Computed values

## P3221 SiO2 (01-11) with a C2/m ZnV2O6 (001) overlayer
r²SCAN+rVV10 results
work of separation: 1.94 J/m^2
interface dipole Δ: -0.72 eV

## Ga5PtPdSr (Imm2)
r2SCAN meta-GGA results
principal component of the electric field gradient at the platinum site: 4.57 ×10²¹ V/m²
electric field gradient asymmetry η at the platinum nucleus: 0.76

## Ni68Ta5Si27 metallic glass
r2SCAN meta-GGA results
remark: a learned potential made the glass; the density missed its lab check
elastic modulus: 131.134 GPa

## F-43m LiAlGe (110) with a Pn-3m Cu2O (110) overlayer
r²SCAN+rVV10 results
work of separation: 1.68 J/m^2
interface dipole Δ: 0.37 eV

## AuSO4 (gold(II) sulfate) (C2/c)
r2SCAN meta-GGA results
principal component of the electric field gradient at the gold site: -7.38 ×10²¹ V/m²
electric field gradient asymmetry η at the gold nucleus: 0.52
abs(C_Q) for Au: 97.6 MHz
highest Au NQR frequency: 50.9 MHz
electric field gradient asymmetry η at the sulfur nucleus: 0.14

## IrY6O12 (R-3)
r2SCAN meta-GGA results
principal component of the electric field gradient at the iridium site: 8.49 ×10²¹ V/m²
electric field gradient asymmetry η at the iridium nucleus: 0.01
abs(C_Q) for Ir: 167 MHz
highest Ir NQR frequency: 83.7 MHz

## rhodium sesquioxide(II), oxygen monovacancy, 4c position, (x, y, z) = (0, 0.55, 0.25)
HSE06 hybrid DFT results
(−1/−2) defect level below the bottom of the conduction band: 0.58 eV

## rhombohedral lanthanum aluminum oxide (R-3c), aluminum monovacancy
HSE06 hybrid DFT results
remark: the host may rearrange around v_Al(+1)
(+1/0) defect level above the top of the valence band: 0.71 eV
(+1/0) defect level below the bottom of the conduction band: 4.75 eV

## PtRhZr6 (I4/mmm)
r2SCAN meta-GGA results
principal component of the electric field gradient at the platinum site: -15.5 ×10²¹ V/m²
electric field gradient asymmetry η at the platinum nucleus: 0.00

## CoFeTa (Imma)
r²SCAN+SOC results
Ta orbital moment for magnetization along the c axis: -0.014 μB

## BiITe/WSi2N4 van der Waals heterostructure
r²SCAN+rVV10 with HSE06 band edges results
CBM of BiITe relative to WSi2N4: -1.754 eV

## Bi2WO6 (Pca21), C on O's site, site 4a at 0.23 0.27 0.85
r²SCAN with HSE06 band edges results
(+4/+3) defect level below the bottom of the conduction band: 1.19 eV

## TiMn7Ca4Sr4O24 (Cm)
r2SCAN meta-GGA results
mean-field transition temperature T_MF: 160 K
Curie–Weiss temperature: -252 K

## VZn2BiO6 (P-1), substitutional molybdenum impurity at the vanadium site, under the most favorable growth conditions for the defect
r²SCAN with HSE06 band edges results
energy of formation for net charge +1 with the electron chemical potential at the VBM: -1.99 eV
energy of formation for net charge 0 with the electron chemical potential at the VBM: 1.12 eV
energy of formation for net charge -1 with the electron chemical potential at the VBM: 4.93 eV

## SnCe2At2 (R-3m)
r²SCAN+rVV10 shifted to the HSE06 gap results
calculated absorption onset energy minus bandgap: 0.07 eV
ideal solar cell efficiency for a 0.5 μm thick absorber with direct absorption only: 14.4 %

## Al2Ba3P4 (Pnma), conduction-band electrons
r²SCAN+SOC results
largest ratio of power factor to scattering time at 900 K: 27 ×10¹⁰ W/(m K² s)